DFT results

Q: What does r2SCAN give for a (010) slab of K₂PbSeTe [No. 11] (13.5 Å slab)?
A: The ionization potential is 4.12 eV.

Q: What does MS2 give for a (100) slab of Al₅P₂AsSb₂ [No. 44] (4.1 Å slab)?
A: The ionization potential is 5.82 eV.

Q: What does r2SCAN+D4 give for a (11-20) slab of GaBNP [No. 156] (9.5 Å slab)?
A: The ionization potential is 5.20 eV.

Task: estimate the r2SCAN result for a (001) slab of Al₂V₂O₇ [No. 15] (14.5 Å slab).
Answer: ionization potential 4.99 eV

Q: What does HSE06 give for the (11-20) surface of InAl3P2Sb2 [R3m] (8.4 Å film)?
A: The ionization potential is 5.55 eV.

Q: What does r2SCAN+rVV10 give for a (11-20) slab of MgPb₂S₂Se [No. 164] (8.1 Å slab)?
A: The ionization potential is 5.10 eV.

Task: estimate the PBEsol result for I substituting for Br (next to 2 Th) in a sheet of SrThBr6 (1 in 24).
Answer: ionization potential 6.40 eV

Task: estimate the HLE16 result for a (010) slab of KSnH [No. 11] (6.9 Å slab).
Answer: ionization potential 3.18 eV